At the RPBE-D3(0) on r2SCAN+rVV10 geometries level, one H2 molecule on free-standing monolayer h-BN with a single N vacancy (the relaxed defect's two sides differ, and one is called the upper) (remark: r2SCAN+rVV10 missed its lab check on the few such cases measured; one such state, which may not be the lowest) shows an energy relative to the free gas (dissociated and chemisorbed) of -1.29 eV.

According to LAK + Landauer transport, W at the Σ3 [1-10] symmetric tilt grain boundary with (111) boundary plane in bcc Mo (substitutional at Mo site, 1.45 solute atoms/nm²) (remark: the same calculation in r2SCAN missed its lab check on pure metals' clean boundaries; the solute hardly binds there; the solute's site lies off the boundary plane; may not be converged) has a RA_doped − RA_clean of 0.008 fΩ m², a resistance-area product of 0.815 fΩ m², an electron reflection coefficient R (mean) of 48.6 % and an area-normalized Landauer conductance of 0.5966 ×10¹⁵ S/m².